Calculated properties

[DD-PBE0 on HSE06 geometries] ordered Hf0.5Zr0.5O2 (space group Pc, monoclinic), La-N pair (La_Zr–N_O), polar orthorhombic phase, Hf and Zr in alternate (001) planes, charge +1, spin 1/2, on the O site with 2 Hf and 2 Zr at a mean 2.19 Å, about C1 symmetry, nucleus: La with 7 O at 2.26 to 2.73 Å and 1 N at 2.67 Å, part of the defect, 2.67 Å from the atom with the most spin (remark: the isotropic part lacks core polarization): isotropic hyperfine constant a_iso of ¹³⁹La = -8.61 MHz, ¹³⁹La dipolar hyperfine term A_dip (A∥ = A_iso + 2A_dip) = -2.42 MHz
[r²SCAN on HSE06 geometries] hexagonal La2O3 (space group P-3m1), Ge on La's site next to N on O's site, charge +3, spin 1/2, on the O site with 4 La at a mean 2.39 Å, about C1 symmetry, nucleus: La with 7 O at 2.39 to 2.75 Å, 5.37 Å from the atom with the most spin (remark: the isotropic part lacks core polarization): isotropic hyperfine constant a_iso of ¹³⁹La = 10.3 MHz, ¹³⁹La dipolar hyperfine term A_dip (A∥ = A_iso + 2A_dip) = 2.45 MHz
[DD-PBE0 on HSE06 geometries] zirconium silicate (space group I4_1/amd, tetragonal), La-La pair (La_Zr–La_Zr), charge -1, spin 1/2, about Cs symmetry, nucleus: La with 8 O at 2.27 to 2.49 Å, part of the defect, 2.39 Å from the atom with the most spin (remark: the isotropic part lacks core polarization): isotropic hyperfine constant a_iso of ¹³⁹La = -10.5 MHz, ¹³⁹La dipolar hyperfine term A_dip (A∥ = A_iso + 2A_dip) = 35.9 MHz
[HSE06] monoclinic ZrO2 (space group P21/c), La on Zr's site next to a vacancy of O, charge -2, spin 1/2, on the O site with 3 Zr at a mean 2.09 Å, about C1 symmetry, nucleus: La with 7 O at 2.26 to 3.16 Å, part of the defect, 3.57 Å from the atom with the most spin (remark: hardly checked against measurements for such a metal; the isotropic part lacks core polarization): isotropic hyperfine constant a_iso of ¹³⁹La = 4.62 MHz, ¹³⁹La dipolar hyperfine term A_dip (A∥ = A_iso + 2A_dip) = 5.49 MHz